DFT results

crystal	symmetry	theory	volume [Å³/atom]
BaPbSn2O6	Pmm2	DFT-PBEsol	14.4